## Hf₆VAs₂ (#189)
HISS results
density of states within about 0.2 eV of the Fermi level: 0.557 states/eV per atom

## Sr₂NbO₄ (#139), (100) facet, 4.0 Å thick layer
DFT-r2SCAN results
density of states within about 0.2 eV of the Fermi level: 0.449 states/eV per atom

## AuIn₈ (#139)
HISS results
density of states within about 0.2 eV of the Fermi level: 0.365 states/eV per atom

## HfPd₂Ag (#123)
DFT-r2SCAN results
density of states within about 0.2 eV of the Fermi level: 0.300 states/eV per atom
mean Fermi velocity: 7.139 10⁵ m/s

## Hf3Ru2Ni (P4/mmm), (110) surface, 6.8 Å film
DFT-HSE06 results
density of states within about 0.2 eV of the Fermi level: 0.486 states/eV per atom

## Ir2Si (Pnma), (001) surface, 7.6 Å film
DFT-HSE06 results
density of states within about 0.2 eV of the Fermi level: 0.362 states/eV per atom

## Sr2Cu (I4/mcm)
DFT-r2SCAN results
density of states within about 0.2 eV of the Fermi level: 0.785 states/eV per atom

## Bi2Te3-type In₂Te₃, atomically thin sheet, 3-layer
rev-vdW-DF2 results
remark: doubtful
density of states within about 0.2 eV of the Fermi level: 0.371 states/eV per atom

## MgLaPd₂Ge₂, film, in (10-10) orientation,, approximately 8 Å thick, indexed in the ordered unit cell, with Pt on the outermost Pd sites
TM results
density of states within about 0.2 eV of the Fermi level: 0.442 states/eV per atom

## Heusler Ni₂MnSn (#225)
DFT-PBEsol results
density of states within about 0.2 eV of the Fermi level: 0.653 states/eV per atom
mean Fermi velocity: 4.379 10⁵ m/s
spin polarisation near the Fermi level: -28.22 %
largest spin moment on one atom: 3.464 μB

## Ca₅Pd₄Ag (#123)
DFT-r2SCAN results
density of states within about 0.2 eV of the Fermi level: 0.316 states/eV per atom

## NiCuTe (#216), (110) facet, 10.2 Å thick layer
DFT-r2SCAN results
density of states within about 0.2 eV of the Fermi level: 0.478 states/eV per atom

## Rh₃Pt₇ (#12)
r2SCAN+SOC results
density of states within about 0.2 eV of the Fermi level: 1.605 states/eV per atom

## ZrPd₂Cu (#59), (100) facet, 6.8 Å thick layer
DFT-PBEsol results
density of states within about 0.2 eV of the Fermi level: 0.348 states/eV per atom

## Co₄NiCu (#156), (11-20) facet, 4.9 Å thick layer
DFT-r2SCAN results
density of states within about 0.2 eV of the Fermi level: 0.822 states/eV per atom
spin polarisation near the Fermi level: -62.39 %
largest spin moment on one atom: 2.136 μB

## Ti₂NbC (#12), (100) facet, 9.9 Å thick layer
HISS results
density of states within about 0.2 eV of the Fermi level: 0.686 states/eV per atom

## Hf5C4N (I4/m), (110) surface, 10.3 Å film
DFT-r2SCAN results
density of states within about 0.2 eV of the Fermi level: 0.143 states/eV per atom

## YZnGa₃, film, in (100) orientation,, film thickness ~8 Å
HSEsol results
remark: doubtful
density of states within about 0.2 eV of the Fermi level: 0.239 states/eV per atom

## YPt2Al (P63/mmc), (10-10) surface, 7.5 Å film
DFT-PBEsol results
remark: doubtful
density of states within about 0.2 eV of the Fermi level: 0.498 states/eV per atom

## CaLaNi₄Ge₂ (#187), (11-20) facet, 4.1 Å thick layer
r2SCAN+rVV10 results
density of states within about 0.2 eV of the Fermi level: 0.834 states/eV per atom

## Hf₂Au₃Cu, film, in (110) orientation,, thickness ≈ 7 Å, Pd substituted for the outermost Au
WC results
density of states within about 0.2 eV of the Fermi level: 0.584 states/eV per atom

## V₈Ir (#139), (100) facet, 17.8 Å thick layer
DFT-PBEsol results
density of states within about 0.2 eV of the Fermi level: 1.129 states/eV per atom

## CaRh₂GaGe (#107), (100) facet, 4.2 Å thick layer
SG4 results
density of states within about 0.2 eV of the Fermi level: 0.707 states/eV per atom

## Nb6WPd (I4/mmm), (100) surface, 11.4 Å film
DFT-PBEsol results
density of states within about 0.2 eV of the Fermi level: 1.065 states/eV per atom

## MoP (I41md)
DFT-PBEsol results
density of states within about 0.2 eV of the Fermi level: 0.594 states/eV per atom
mean Fermi velocity: 4.074 10⁵ m/s

## LaCuNiGe₂ (#129)
DFT (LDA) results
density of states within about 0.2 eV of the Fermi level: 0.447 states/eV per atom

## HfRhAs (#62), (010) facet, 7.8 Å thick layer
optB86b-vdW results
density of states within about 0.2 eV of the Fermi level: 0.552 states/eV per atom

## Pt₄SSe₄Te₃ (#6), atomically thin sheet, 2-layer
HISS results
density of states within about 0.2 eV of the Fermi level: 0.125 states/eV per atom

## MgHf4Zn (P4/mmm), (101) surface, 12.2 Å film
vdW-DF-cx results
density of states within about 0.2 eV of the Fermi level: 0.884 states/eV per atom

## TaPt (#123), (110) facet, 9.9 Å thick layer
DFT-PBEsol results
density of states within about 0.2 eV of the Fermi level: 0.785 states/eV per atom

## Sc₃GeTe₂ (#70), (001) facet, 6.0 Å thick layer
DFT-PBEsol results
density of states within about 0.2 eV of the Fermi level: 0.637 states/eV per atom

## Ru2RhAl3 (P4/mmm), (110) surface, 8.4 Å film
DFT (LDA) results
density of states within about 0.2 eV of the Fermi level: 0.768 states/eV per atom